a-(In2O3)0.329(ZnO)0.378(WO3)0.224(Ga2O3)0.07 / r2SCAN+rVV10 (remark: a learned potential made the glass) / harmonic phonon specific heat at 500 K: 0.437 J/g·K / harmonic phonon specific heat at 600 K: 0.451 J/g·K
a-(ZrO2)0.75(Ta2O5)0.25 / r2SCAN meta-GGA (remark: a learned potential made the glass) / static relative permittivity: 22.316
amorphous Ti56Zr44 oxide / r2SCAN with HSE06's shift (remark: a learned potential made the glass) / theoretical optical gap E_opt from Tauc extrapolation: 4.119 eV / refractive index at a wavelength of 633 nm: 2.351
a-C38H30Si32 (mass density 2.002 g cm⁻³) / r2SCAN+rVV10 (remark: a learned potential made the glass; this method failed its lab check; its conductivities tend to be low) / thermal conductivity at 100 K from Allen-Feldman theory: 0.312 W/(m K) / thermal conductivity at 150 K from Allen-Feldman theory: 0.469 W/(m K) / thermal conductivity at 200 K from Allen-Feldman theory: 0.583 W/(m K) / thermal conductivity at 250 K from Allen-Feldman theory: 0.664 W/(m K) / thermal conductivity at 400 K from Allen-Feldman theory: 0.799 W/(m K) / thermal conductivity at 500 K from Allen-Feldman theory: 0.843 W/(m K)
a-Zr0.88Y0.12O1.34N0.4 / r2SCAN+rVV10 (remark: a learned potential made the glass) / average Born effective charge of N: -3.28 e / average Born effective charge of O: -2.68 e / average Born effective charge of Y: 4.04 e / average Born effective charge of Zr: 5.02 e
a-(Ta2O5)0.37(MgO)0.507(HfO2)0.123 / r2SCAN+rVV10 (remark: a learned potential made the glass; this method failed its lab check; its conductivities tend to be low) / thermal conductivity at 100 K from Allen-Feldman theory: 0.382 W/(m K) / thermal conductivity at 150 K from Allen-Feldman theory: 0.536 W/(m K) / thermal conductivity at 200 K from Allen-Feldman theory: 0.649 W/(m K) / thermal conductivity at 250 K from Allen-Feldman theory: 0.731 W/(m K) / thermal conductivity at 400 K from Allen-Feldman theory: 0.864 W/(m K) / thermal conductivity at 500 K from Allen-Feldman theory: 0.907 W/(m K)
amorphous La2Si2O7, interstitial N, mean over sites / r2SCAN meta-GGA (remark: the same calculation in HSE06 failed its lab check; a learned potential made the glass) / (+1/0) defect level above the top of the valence band: 1.87 eV / (0/−1) defect level above the top of the valence band: 2.24 eV / (−1/−2) defect level above the top of the valence band: 2.83 eV / (−2/−3) defect level above the top of the valence band: 1.96 eV / (+1/−1) defect level above the top of the valence band: 2.06 eV / (0/−2) defect level above the top of the valence band: 2.54 eV
amorphous Al74Sr26 oxide / r2SCAN+rVV10 (remark: a learned potential made the glass; this method failed its lab check; its conductivities tend to be low) / thermal conductivity at 100 K from Allen-Feldman theory: 0.441 W/(m K) / thermal conductivity at 150 K from Allen-Feldman theory: 0.638 W/(m K) / thermal conductivity at 200 K from Allen-Feldman theory: 0.781 W/(m K) / thermal conductivity at 250 K from Allen-Feldman theory: 0.883 W/(m K) / thermal conductivity at 400 K from Allen-Feldman theory: 1.05 W/(m K) / thermal conductivity at 500 K from Allen-Feldman theory: 1.11 W/(m K)
Cu75Y25 metallic glass / r2SCAN meta-GGA (remark: a learned potential made the glass) / harmonic phonon specific heat at 100 K: 0.254 J/g·K / harmonic phonon specific heat at 150 K: 0.303 J/g·K / harmonic phonon specific heat at 200 K: 0.325 J/g·K / harmonic phonon specific heat at 250 K: 0.336 J/g·K / harmonic phonon specific heat at 300 K: 0.342 J/g·K / harmonic phonon specific heat at 400 K: 0.348 J/g·K
a-HfO2–Al2O3 (89.5 mol% HfO2, 10.5 mol% Al2O3) / r2SCAN+rVV10 (remark: a learned potential made the glass) / average Born effective charge of Al: 3.06 e / average Born effective charge of Hf: 4.93 e / average Born effective charge of O: -2.40 e
a-O60In40, La_In, mean of the individual site values / r2SCAN meta-GGA (remark: the same calculation in HSE06 failed its lab check; a learned potential made the glass) / (+1/0) defect level above the top of the valence band: 0.05 eV
a-O60Zn20Sn20, Cl_O, avg. over sites, EF = 0 at the VBM, Cl2 and O2 molecule references / r2SCAN meta-GGA (remark: the same calculation in HSE06 failed its lab check; a learned potential made the glass) / formation energy of the defect with charge +1: 0.26 eV / formation energy of the defect with charge -1: 4.12 eV